Simulation summary

Ta3Nb5Si6 [Amm2]
functional: r²SCAN
density ρ: 8.722 g/cm^3
mean nearest-neighbor separation: 2.719 Å
unit-cell edge length a: 4.796 Å
lattice parameter b: 4.796 Å
unit-cell parameter c: 19.46 Å
average distance d_avg from Nb to the 10 nearest atoms: 2.783 Å

MnZn6Ga6 [C2/m]
functional: r²SCAN
density ρ: 6.992 g/cm^3
mean nearest-neighbor separation: 2.657 Å
unit-cell edge length a: 10.42 Å
lattice parameter b: 7.419 Å
unit-cell parameter c: 7.123 Å
conventional-cell β: 131.7 °

BaLaNiO4 [#63]
functional: r²SCAN
density ρ: 6.922 g/cm^3
mean nearest-neighbor separation: 2.120 Å
unit-cell edge length a: 5.516 Å
lattice parameter b: 12.55 Å
unit-cell parameter c: 5.532 Å
average distance d_avg from Ba to the 9 nearest atoms: 2.715 Å

K8CoCuP4 [P2/m]
functional: GGA-PBEsol
density ρ: 2.051 g/cm^3
mean nearest-neighbor separation: 2.805 Å
unit-cell edge length a: 9.198 Å
lattice parameter b: 5.508 Å
unit-cell parameter c: 9.521 Å
conventional-cell β: 110.2 °

Cs2CaI3Cl [#71]
functional: HSE
density ρ: 3.620 g/cm^3
mean nearest-neighbor separation: 3.231 Å
unit-cell edge length a: 5.417 Å
lattice parameter b: 6.185 Å
unit-cell parameter c: 19.77 Å
mean nearest-neighbour (NN) separation for iodine: 3.142 Å

SrAg2AuGa4 [#139]
functional: GGA-PBEsol
density ρ: 7.929 g/cm^3
mean nearest-neighbor separation: 2.717 Å
unit-cell edge length a: 6.160 Å
unit-cell parameter c: 17.20 Å
average distance d_avg from Ag to the 5 nearest atoms: 2.640 Å
average distance d_avg from Au to the 5 nearest atoms: 2.641 Å

ordered Ta2.5Nb1.5N3 [#12]
functional: GGA-PBEsol
density ρ: 12.94 g/cm^3
mean nearest-neighbor separation: 2.154 Å
conventional-cell β: 90.10 °
average distance d_avg from Nb to the 4 nearest atoms: 2.165 Å
average distance d_avg from Ta to the 4 nearest atoms: 2.171 Å

Sc3URe8 [#156]
functional: GGA-PBEsol
density ρ: 15.06 g/cm^3
mean nearest-neighbor separation: 2.737 Å
unit-cell edge length a: 5.243 Å
unit-cell parameter c: 8.627 Å
mean nearest-neighbour (NN) separation for uranium: 3.068 Å
mean nearest-neighbour (NN) separation for scandium: 3.059 Å

Ni3Pt5Si4 [#121]
functional: r²SCAN
density ρ: 12.25 g/cm^3
mean nearest-neighbor separation: 2.383 Å
unit-cell edge length a: 5.498 Å
unit-cell parameter c: 11.33 Å
average distance d_avg from Pt to the 10 nearest atoms: 2.632 Å
average distance d_avg from Ni to the 10 nearest atoms: 2.622 Å

HfZrTiSiO8 [#82]
functional: GGA-PBEsol
density ρ: 6.467 g/cm^3
mean nearest-neighbor separation: 1.817 Å
unit-cell edge length a: 4.841 Å
unit-cell parameter c: 10.38 Å
average distance d_avg from Ti to the 4 nearest atoms: 1.845 Å
average distance d_avg from Si to the 4 nearest atoms: 1.666 Å

Ba2CaPbSe4 [#10]
functional: r²SCAN
density ρ: 5.410 g/cm^3
mean nearest-neighbor separation: 3.123 Å
unit-cell edge length a: 7.760 Å
lattice parameter b: 4.496 Å
unit-cell parameter c: 7.815 Å
conventional-cell β: 109.4 °

Fe8Pt4NiPd [#38]
functional: GGA-PBEsol
density ρ: 13.13 g/cm^3
mean nearest-neighbor separation: 2.499 Å
unit-cell edge length a: 3.923 Å
lattice parameter b: 3.924 Å
unit-cell parameter c: 22.88 Å
average distance d_avg from Ni to the 13 nearest atoms: 2.685 Å

CaPbMo2O8 [#82]
functional: r²SCAN
density ρ: 5.598 g/cm^3
mean nearest-neighbor separation: 1.906 Å
unit-cell edge length a: 5.354 Å
unit-cell parameter c: 11.74 Å
average distance d_avg from Ca to the 8 nearest atoms: 2.506 Å
average distance d_avg from Pb to the 8 nearest atoms: 2.586 Å

Ta4GaTeSe3S4 [#160]
functional: r²SCAN
density ρ: 7.445 g/cm^3
mean nearest-neighbor separation: 2.419 Å
unit-cell edge length a: 7.365 Å
unit-cell parameter c: 18.32 Å
mean nearest-neighbour (NN) separation for tellurium: 2.553 Å
mean nearest-neighbour (NN) separation for selenium: 2.410 Å

Sr2Sb2O2Se3 [#12]
functional: r²SCAN
density ρ: 5.292 g/cm^3
mean nearest-neighbor separation: 2.379 Å
unit-cell edge length a: 13.40 Å
lattice parameter b: 4.035 Å
unit-cell parameter c: 9.574 Å
conventional-cell β: 123.5 °

LaIr2SiGe [#24]
functional: r²SCAN
density ρ: 11.40 g/cm^3
mean nearest-neighbor separation: 2.609 Å
unit-cell edge length a: 5.999 Å
lattice parameter b: 6.014 Å
unit-cell parameter c: 20.15 Å
average distance d_avg from Ge to the 4 nearest atoms: 2.498 Å

Co2Pt6Cu5Ni3 [#5]
functional: r²SCAN
density ρ: 14.38 g/cm^3
mean nearest-neighbor separation: 2.575 Å
unit-cell edge length a: 5.219 Å
lattice parameter b: 15.12 Å
unit-cell parameter c: 5.217 Å
conventional-cell β: 91.30 °

Co4IrPtPd2Si4 [#121]
functional: r²SCAN
density ρ: 9.679 g/cm^3
mean nearest-neighbor separation: 2.350 Å
unit-cell edge length a: 5.455 Å
unit-cell parameter c: 10.94 Å
average distance d_avg from Pt to the 4 nearest atoms: 2.375 Å
average distance d_avg from Ir to the 4 nearest atoms: 2.327 Å

Mg4ZnSTe3Se [#1]
functional: r²SCAN
density ρ: 3.797 g/cm^3
mean nearest-neighbor separation: 2.536 Å
unit-cell edge length a: 6.132 Å
lattice parameter b: 7.440 Å
unit-cell parameter c: 7.544 Å
average distance d_avg from Se to the 4 nearest atoms: 2.567 Å

SrLa2Cu4Ag2 [#38]
functional: r²SCAN
density ρ: 6.827 g/cm^3
mean nearest-neighbor separation: 2.726 Å
unit-cell edge length a: 3.947 Å
lattice parameter b: 13.39 Å
unit-cell parameter c: 7.689 Å
average distance d_avg from Cu to the 3 nearest atoms: 2.547 Å

NbV5Fe2 [#139]
functional: GGA-PBEsol
density ρ: 7.573 g/cm^3
mean nearest-neighbor separation: 2.538 Å
unit-cell edge length a: 5.862 Å
unit-cell parameter c: 5.862 Å
average distance d_avg from Nb to the 8 nearest atoms: 2.538 Å
average distance d_avg from V to the 8 nearest atoms: 2.538 Å

Al3GaSb4O16 [#5]
functional: r²SCAN
density ρ: 6.063 g/cm^3
mean nearest-neighbor separation: 1.917 Å
unit-cell edge length a: 9.008 Å
lattice parameter b: 11.07 Å
unit-cell parameter c: 6.649 Å
conventional-cell β: 132.4 °

AlInGa6As2Sb6 [#8]
functional: r²SCAN
density ρ: 5.304 g/cm^3
mean nearest-neighbor separation: 2.593 Å
unit-cell edge length a: 29.29 Å
lattice parameter b: 4.286 Å
unit-cell parameter c: 7.427 Å
conventional-cell β: 104.7 °

SrMg5S6 [#12]
functional: HSE
density ρ: 2.904 g/cm^3
mean nearest-neighbor separation: 2.559 Å
unit-cell edge length a: 6.552 Å
lattice parameter b: 11.37 Å
unit-cell parameter c: 6.538 Å
conventional-cell β: 109.5 °